Crystal, Space group, Theory, Atomic volume [Å³/atom]
Nb₂IrGa, Pmmm, r²SCAN, 16